Computed values

## kesterite ZnAg2SiS4, temperature: 100
Boltzmann equation in r2SCAN results
r2SCAN BTE lattice thermal conductivity at 100 K, averaged over x, y and z: 2.66 W/(m K)
κ_lat along the lowest-conductivity axis (T = 100 K, BTE, r²SCAN): 2.42 W/(m K)
anisotropy factor κ_lat(max)/κ_lat(min) at T = 100 K from the BTE with the r2SCAN meta-GGA: 1.15
average frequency-normalised phonon linewidth at 100 K (Boltzmann transport, r2SCAN): 1.28 %